With EAM (force field), we obtain for Ag$_{8}$Zr (No. 139) a bulk modulus of 93 GPa. With GGA-PBEsol, we obtain for NbCu$_{2}$ (No. 227) a volume of 13 Å³ per atom.